Calculated properties

GaSbBN3 [P3m1] | PET-OMAD-S (machine-learned potential) | lowest ω_opt(Γ) (< 0 if imaginary) 85.33 cm-1
sodium oxide (Na2O) [P63/mmc], 0.5 GPa | DFT-PBE | unit cell dimension a 3.902 Å | lattice parameter c 6.134 Å | density ρ 2.545 g/cm^3 | mean distance to the closest neighbouring atom 2.410 Å | ⟨d⟩ from the O site to its 3 NNs 2.253 Å; vs observed: Na2O (fluorite, Fm-3m) at ambient pressure: density = 2.39 g/cm³ (X-ray)
ordered PbSe0.2Te0.8 [R-3m], -3% [11-20] uniaxial strain | DFT-PBEsol (remark: doubtful: the gap is so narrow that the bands may be inverted) | hole effective mass (harmonic mean over directions) 0.098 m_e
lithium vanadium nickel sulfide (Li2VNiS4) [C2/m] | DFT-PBEsol | calculated energy gap 0.00 eV